First-principles data

Compound & Space group & System & Method & SCPH lowest static phonon frequency of the superlattice at 77 K with an interatomic potential corrected to the r2SCAN level [cm-1] & Static frequency of the softest cell-doubling mode at 77 K (SCPH, r2SCAN-corrected potential) [cm-1] & Static ω(Γ) of the lowest optical branch at T = 77 K (SCPH, ML potential corrected to r2SCAN) [cm-1] & σ^A (77 K, SCPH, r²SCAN-corrected MLIP, incl. zero-point motion) & SCPH atomic volume at 77 K using an r2SCAN-corrected potential [Å^3/atom] & Vibrational free energy at 77 K from SCPH with an r2SCAN-corrected potential [meV per atom] \\
\hline
A15 Nb$_{3}$Al & Pm-3n, #223 & temperature: 77 & self-consistent phonons (a learned potential corrected by r2SCAN, on DFT's structure as the potential relaxed it when warm) & -7 & 62 & -7 & 0.30 & 17.50 & 27.5 \\